Formula; System; Theory; Remark; Result
reaction MoH2Cp2* → MoH2(cyclo[CCHCHCHCH])(Cp)* + H* on Mo(110) precovered with 4.6 NH per nm²; surface cell area 1.75 nm²; harmonic transition-state theory on optB88-vdW//rev-vdW-DF2; "the same calculation in rev-vdW-DF2 missed its lab check on clean surfaces' barriers; an adsorbate's ring lies on the surface, and has nearly left its metal; the barrier may be too high, as the path starts above the reactants' lowest state; may be too fast, as any rise to the separated fragments isn't counted"; "log₁₀ of the forward rate constant k_f (s⁻¹) at 200 °C 0.9; log₁₀ of the forward rate constant k_f (s⁻¹) at 300 °C 3.1; log₁₀ of the forward rate constant k_f (s⁻¹) at 400 °C 4.7"
surface reaction Al(CH3)3(ads) + WOF4(ads) → Al(CH3)3F(ads) + WOF3(ads) on W(110); -; harmonic transition-state theory on optB88-vdW//rev-vdW-DF2; "the same calculation in rev-vdW-DF2 missed its lab check on barriers; further bonds break past the saddle"; "log10 of the forward rate coefficient in s⁻¹ per surface site at 200 °C, for unit coverages of the reactants 10.9; log10 of the forward rate coefficient in s⁻¹ per surface site at 300 °C, for unit coverages of the reactants 11.3; log10 of the forward rate coefficient in s⁻¹ per surface site at 400 °C, for unit coverages of the reactants 11.5"
decomposition of surface-bound NH3 to surface-bound NH2 and H on Ru(0001) with 6.9 coadsorbed CH3 per nm²; surface cell area 1.02 nm²; harmonic transition-state theory on RPBE//rev-vdW-DF2; -; "log₁₀ of the forward rate constant k_f (s⁻¹) at 200 °C 2.6; log₁₀ of the forward rate constant k_f (s⁻¹) at 300 °C 4.5; log₁₀ of the forward rate constant k_f (s⁻¹) at 400 °C 5.8; log10 of the reverse rate constant in s⁻¹ at 300 °C, per site at unit coverages 7.4; log10 of the probability of reaction per impinging gas molecule at 300 °C, provided the layer does not block it -11.0"
the reaction CHCHNH2* → CHCHNH* + H* on Co/Si-terminated CoSi2(110); -; harmonic transition-state theory on RPBE//rev-vdW-DF2; -; "log₁₀ of the forward rate constant k_f (s⁻¹) at 200 °C 6.2; log₁₀ of the forward rate constant k_f (s⁻¹) at 300 °C 7.5; log₁₀ of the forward rate constant k_f (s⁻¹) at 400 °C 8.4; log10 of the reverse rate constant in s⁻¹ at 300 °C, per site at unit coverages 3.0"
splitting of adsorbed SiH2I2 into adsorbed SiHI2 and one hydrogen adatom on Si-terminated NbSi2(10-12) with silicon predeposited at an areal density of 13.7 atoms/nm²; surface cell area 1.53 nm²; harmonic transition-state theory on RPBE//rev-vdW-DF2; "the layer has a lower arrangement that the search missed; the reactant is unbound in this method, so this means little"; "log₁₀ of the forward rate constant k_f (s⁻¹) at 200 °C 6.5; log₁₀ of the forward rate constant k_f (s⁻¹) at 300 °C 7.5; log₁₀ of the forward rate constant k_f (s⁻¹) at 400 °C 8.2"
reaction Ir(EtCp)(chd)* → Ir(EtCp)* + chd* on Ir(111) precovered with 5.6 CO per nm²; 1.61 nm² cell, chd: 1,3-cyclohexadiene; harmonic transition-state theory on rev-vdW-DF2; "this method missed its lab check on clean surfaces' barriers; the barrier may be too high, as the path starts above the reactants' lowest state; DFT didn't follow the whole path; may be too fast, as any rise to the separated fragments isn't counted"; "log₁₀ of the forward rate constant k_f (s⁻¹) at 200 °C -1.5; log₁₀ of the forward rate constant k_f (s⁻¹) at 300 °C 1.0; log₁₀ of the forward rate constant k_f (s⁻¹) at 400 °C 2.8"
reaction Hf(NH2)(Cp)* → HfCp(NH)* + H* on Hf/N-terminated HfN(100); -; harmonic transition-state theory on optB88-vdW//rev-vdW-DF2; "the same calculation in rev-vdW-DF2 missed its lab check on barriers; the barrier may be too low, as DFT didn't follow the whole path"; "log₁₀ of the forward rate constant k_f (s⁻¹) at 200 °C 6.4; log₁₀ of the forward rate constant k_f (s⁻¹) at 300 °C 7.5; log₁₀ of the forward rate constant k_f (s⁻¹) at 400 °C 8.3; log10 of the reverse rate constant in s⁻¹ at 300 °C, per site at unit coverages 2.7"
elementary step RuH(PF3)4* → RuH(PF3)3* + PF3* on RuAl(110) with mixed Al/Ru termination; -; harmonic transition-state theory on r2SCAN+rVV10//rev-vdW-DF2; "the same calculation in rev-vdW-DF2 missed its lab check on barriers; a lower path, on which other bonds change too, may exist; the slab's lower magnetic state isn't used"; "log₁₀ of the forward rate constant k_f (s⁻¹) at 200 °C 9.2; log₁₀ of the forward rate constant k_f (s⁻¹) at 300 °C 10.0; log₁₀ of the forward rate constant k_f (s⁻¹) at 400 °C 10.6; log10 of the reverse rate constant in s⁻¹ at 300 °C, per site at unit coverages 0.7"
AlH(N(CH3)3)* → AlH* + N(CH3)3* on the Al-terminated Ni2Al3(10-11) surface; -; harmonic transition-state theory on r2SCAN+rVV10//rev-vdW-DF2; the same calculation in rev-vdW-DF2 missed its lab check on barriers; "log₁₀ of the forward rate constant k_f (s⁻¹) at 200 °C 5.1; log₁₀ of the forward rate constant k_f (s⁻¹) at 300 °C 6.6; log₁₀ of the forward rate constant k_f (s⁻¹) at 400 °C 7.6; log10 of the reverse rate constant in s⁻¹ at 300 °C, per site at unit coverages 5.5"
reaction Cu(dmap)2* → Cu(CH3N(CH3)CH2C(CH3)O)(dmap)* + H* on Al-terminated θ-CuAl2(001) precovered with 21.9 Cu per nm²; 1.83 nm² cell, dmap: 1-dimethylamino-2-propoxide; harmonic transition-state theory on rev-vdW-DF2; "this method missed its lab check on clean surfaces' barriers; the surface itself rearranges; a bond is so stretched that an adsorbate may be little more than its pieces; the layer has a lower arrangement that the search missed; the barrier may be far too high, as the path may not begin at the reactant's lowest pose; the layer rearranges into a lower form than its reference; the layer is metastable; may be too fast, as any rise to the separated fragments isn't counted"; "log₁₀ of the forward rate constant k_f (s⁻¹) at 200 °C 1.9; log₁₀ of the forward rate constant k_f (s⁻¹) at 300 °C 4.0; log₁₀ of the forward rate constant k_f (s⁻¹) at 400 °C 5.4"
reaction AlH3(N(CH3)3)* → AlH3* + N(CH3)3* on Rh(111) precovered with 1.9 acac per nm²; 1.57 nm² cell, acac: acetylacetonate; harmonic transition-state theory on r2SCAN+rVV10//rev-vdW-DF2; "the same calculation in rev-vdW-DF2 missed its lab check on clean surfaces' barriers; it may split as it lands; the barrier may be too high, as the path starts above the reactants' lowest state; only an estimate, as no saddle converged; the slab's lower magnetic state isn't used; may be too fast, as any rise to the separated fragments isn't counted"; "log₁₀ of the forward rate constant k_f (s⁻¹) at 200 °C -11.2; log₁₀ of the forward rate constant k_f (s⁻¹) at 300 °C -7.0; log₁₀ of the forward rate constant k_f (s⁻¹) at 400 °C -4.0"
reaction Al(CH3CH(CH2)CH3)2* + ZrCpCl3* → Al(CH3CH(CH2)CH3)2Cl* + ZrCpCl2* on Al-terminated D023-ZrAl3(110); -; harmonic transition-state theory on rev-vdW-DF2; "this method missed its lab check on barriers; only an estimate, as no saddle converged"; "log10 of the forward rate coefficient in s⁻¹ per surface site at 200 °C, for unit coverages of the reactants 9.4; log10 of the forward rate coefficient in s⁻¹ per surface site at 300 °C, for unit coverages of the reactants 10.0; log10 of the forward rate coefficient in s⁻¹ per surface site at 400 °C, for unit coverages of the reactants 10.4; log10 of the reverse rate constant in s⁻¹ at 300 °C, per site at unit coverages 7.0"
reaction Ni(tmeda)Cl2* → NiCl2* + tmeda* on Ni/Si-terminated NiSi(111) precovered with 5.2 Cl per nm²; 1.54 nm² cell, tmeda: tetramethylethylenediamine; harmonic transition-state theory on optB88-vdW//rev-vdW-DF2; "the same calculation in rev-vdW-DF2 missed its lab check on clean surfaces' barriers; the layer rearranges into a higher form than its reference, and a lower one may exist; the search may have missed a lower arrangement of the layer; the path may rise further; only an estimate, as no saddle converged; may be too fast, as any rise to the separated fragments isn't counted"; "log₁₀ of the forward rate constant k_f (s⁻¹) at 200 °C 10.1; log₁₀ of the forward rate constant k_f (s⁻¹) at 300 °C 10.4; log₁₀ of the forward rate constant k_f (s⁻¹) at 400 °C 10.6"
the reaction Co(CH3C(O)CHC(CH2)O)(acac)2* → Co(acac)2* + CH3C(O)CHC(CH2)O* on Co(0001); acac: acetylacetonate; harmonic transition-state theory on r2SCAN+rVV10//rev-vdW-DF2; "the same calculation in rev-vdW-DF2 missed its lab check on barriers; its magnetic state may differ from rev-vdW-DF2's; close to its periodic image, so may depend on the cell's size; only an estimate, as no saddle converged"; "log₁₀ of the forward rate constant k_f (s⁻¹) at 200 °C -7.7; log₁₀ of the forward rate constant k_f (s⁻¹) at 300 °C -4.4; log₁₀ of the forward rate constant k_f (s⁻¹) at 400 °C -2.1; log10 of the reverse rate constant in s⁻¹ at 300 °C, per site at unit coverages -1.4"
PtCl2(CO)2* → PtCl(CO)2* + Cl* on Si-terminated PtSi(011) (b < a < c) with 5.7 I nm⁻² preadsorbed; surface cell area 1.58 nm²; harmonic transition-state theory on RPBE//rev-vdW-DF2; "the surface itself rearranges; it may split as it lands; the barrier may be far too high, as the top wasn't joined to the reactant; no saddle, as the path falls straight to the products; may be too fast, as any rise to the separated fragments isn't counted; the reactant is unbound in this method, so this means little"; "log₁₀ of the forward rate constant k_f (s⁻¹) at 200 °C -8.2; log₁₀ of the forward rate constant k_f (s⁻¹) at 300 °C -4.7; log₁₀ of the forward rate constant k_f (s⁻¹) at 400 °C -2.1"
reaction AlI3* → AlI2* + I* on Al-terminated Al3Ti(110) precovered with 6.4 I per nm²; surface cell area 1.4 nm²; harmonic transition-state theory on RPBE//rev-vdW-DF2; "the layer rearranges into a higher form than its reference, and a lower one may exist; an adsorbed state may be short-lived; it may split as it lands; the layer has a lower arrangement that the search missed; the surface itself rearranges; only an estimate, as no saddle converged; may be too fast, as any rise to the separated fragments isn't counted; the reactant is unbound in this method, so this means little"; "log₁₀ of the forward rate constant k_f (s⁻¹) at 200 °C 5.2; log₁₀ of the forward rate constant k_f (s⁻¹) at 300 °C 6.4; log₁₀ of the forward rate constant k_f (s⁻¹) at 400 °C 7.3"
AlH2Cl* → AlH2* + Cl* on Al/Cu-terminated η2-CuAl(001) (axes b < c < a); -; harmonic transition-state theory on rev-vdW-DF2; this method missed its lab check on barriers; "log₁₀ of the forward rate constant k_f (s⁻¹) at 200 °C 9.7; log₁₀ of the forward rate constant k_f (s⁻¹) at 300 °C 10.1; log₁₀ of the forward rate constant k_f (s⁻¹) at 400 °C 10.4; log10 of the reverse rate constant in s⁻¹ at 300 °C, per site at unit coverages 10.0; log10 of the reaction probability per gas-surface collision at 300 °C 0.0"
elementary step ScCl3* → ScCl2* + Cl* on Al3Sc(111) (Al/Sc termination, CH3CH(CH2)CH3 precoverage 3.4 nm⁻²); surface cell area 1.16 nm²; harmonic transition-state theory on optB88-vdW//rev-vdW-DF2; "the same calculation in rev-vdW-DF2 missed its lab check on clean surfaces' barriers; the layer rearranges into a higher form than its reference, and a lower one may exist; the saddle has no imaginary mode on a rigid slab; may be too fast, as any rise to the separated fragments isn't counted"; "log₁₀ of the forward rate constant k_f (s⁻¹) at 200 °C 7.5; log₁₀ of the forward rate constant k_f (s⁻¹) at 300 °C 8.4; log₁₀ of the forward rate constant k_f (s⁻¹) at 400 °C 9.0"
the reaction SiH3Cl* → SiH3* + Cl* on Si-terminated tetragonal MoSi2(112) precovered with 1.8 C6H6 per nm²; 1.65 nm² cell; harmonic transition-state theory on optB88-vdW//rev-vdW-DF2; the same calculation in rev-vdW-DF2 missed its lab check on clean surfaces' barriers; "log₁₀ of the forward rate constant k_f (s⁻¹) at 200 °C 4.1; log₁₀ of the forward rate constant k_f (s⁻¹) at 300 °C 5.3; log₁₀ of the forward rate constant k_f (s⁻¹) at 400 °C 6.2; log10 of the probability of reaction per impinging gas molecule at 300 °C, provided the layer does not block it -5.1"
the reaction CH3CNCH3* → CH3N* + CH3C* on Al-terminated NiAl(100); -; harmonic transition-state theory on optB88-vdW//rev-vdW-DF2; the same calculation in rev-vdW-DF2 missed its lab check on barriers; "log₁₀ of the forward rate constant k_f (s⁻¹) at 200 °C 5.6; log₁₀ of the forward rate constant k_f (s⁻¹) at 300 °C 7.1; log₁₀ of the forward rate constant k_f (s⁻¹) at 400 °C 8.1; log10 of the reverse rate constant in s⁻¹ at 300 °C, per site at unit coverages 4.5"
reaction AlH(CH3)2* → AlH(CH3)* + CH3* on Al-terminated Al3Ta(110) precovered with 3.6 N(CH3)2 per nm²; surface cell area 1.4 nm²; harmonic transition-state theory on RPBE//rev-vdW-DF2; "the layer rearranges into a higher form than its reference, and a lower one may exist; only an estimate, as no saddle converged; the reactant is unbound in this method, so this means little"; "log₁₀ of the forward rate constant k_f (s⁻¹) at 200 °C 12.5; log₁₀ of the forward rate constant k_f (s⁻¹) at 300 °C 12.6; log₁₀ of the forward rate constant k_f (s⁻¹) at 400 °C 12.7"
*SiBr3I → *SiBr3 + *I on Mo5Si3(110) (Si-terminated); -; harmonic transition-state theory on rev-vdW-DF2; "this method missed its lab check on barriers; DFT didn't follow the whole path"; "log₁₀ of the forward rate constant k_f (s⁻¹) at 200 °C 11.5; log₁₀ of the forward rate constant k_f (s⁻¹) at 300 °C 11.7; log₁₀ of the forward rate constant k_f (s⁻¹) at 400 °C 11.8; log10 of the reverse rate constant in s⁻¹ at 300 °C, per site at unit coverages -5.1; log10 of the reaction probability per gas-surface collision at 300 °C 0.0"
the reaction Ti(cyclo[CCHCHCHCH])(CH3)2(Cp)* → Ti(CH3)2(Cp)* + cyclo[CCHCHCHCH]* on Si-terminated TiSi(210) (axes b < c < a); -; harmonic transition-state theory on optB88-vdW//rev-vdW-DF2; "the same calculation in rev-vdW-DF2 missed its lab check on barriers; an adsorbate's ring lies on the surface, and has nearly left its metal"; "log₁₀ of the forward rate constant k_f (s⁻¹) at 200 °C 2.0; log₁₀ of the forward rate constant k_f (s⁻¹) at 300 °C 3.8; log₁₀ of the forward rate constant k_f (s⁻¹) at 400 °C 5.0"
SiH3OCH(CH3)2* → SiH2OCH(CH3)2* + H* on Si/Ti-terminated Ti5Si3(0001); -; harmonic transition-state theory on optB88-vdW//rev-vdW-DF2; "the same calculation in rev-vdW-DF2 missed its lab check on barriers; the program warned about an electronic state; the saddle has no imaginary mode on a rigid slab; the barrier may be too low, as DFT didn't follow the whole path; it probably has a faster way to split; the saddle is mainly another motion than the bond's breaking"; "log₁₀ of the forward rate constant k_f (s⁻¹) at 200 °C 9.3; log₁₀ of the forward rate constant k_f (s⁻¹) at 300 °C 9.9; log₁₀ of the forward rate constant k_f (s⁻¹) at 400 °C 10.4; log10 of the reverse rate constant in s⁻¹ at 300 °C, per site at unit coverages 0.8"
*NH3 + *O → *NH2 + *OH over Si-terminated HfSi(210) (cell axes b < c < a); -; harmonic transition-state theory on rev-vdW-DF2; this method missed its lab check on barriers; "log10 of the forward rate coefficient in s⁻¹ per surface site at 200 °C, for unit coverages of the reactants -1.1; log10 of the forward rate coefficient in s⁻¹ per surface site at 300 °C, for unit coverages of the reactants 1.2; log10 of the forward rate coefficient in s⁻¹ per surface site at 400 °C, for unit coverages of the reactants 2.8; log10 of the reverse rate constant in s⁻¹ at 300 °C, per site at unit coverages 9.0"
C2H6(ads) → C2H5(ads) + H(ads) on C54-TiSi2(131) (Si/Ti termination, a < b < c); -; harmonic transition-state theory on r2SCAN+rVV10//rev-vdW-DF2; "the same calculation in rev-vdW-DF2 missed its lab check on barriers; the barrier may be too low, as DFT didn't follow the whole path"; "log₁₀ of the forward rate constant k_f (s⁻¹) at 200 °C 3.3; log₁₀ of the forward rate constant k_f (s⁻¹) at 300 °C 4.7; log₁₀ of the forward rate constant k_f (s⁻¹) at 400 °C 5.7; log10 of the reverse rate constant in s⁻¹ at 300 °C, per site at unit coverages 7.5; log10 of the reaction probability per gas-surface collision at 300 °C -4.9"
decomposition of CH2N* to HCN* + H* on Ru/Si-terminated RuSi(110) in the CsCl structure type, preloaded with 14.4 Si/nm²; surface cell area 0.97 nm²; harmonic transition-state theory on RPBE//rev-vdW-DF2; -; "log₁₀ of the forward rate constant k_f (s⁻¹) at 200 °C -6.0; log₁₀ of the forward rate constant k_f (s⁻¹) at 300 °C -2.5; log₁₀ of the forward rate constant k_f (s⁻¹) at 400 °C -0.1"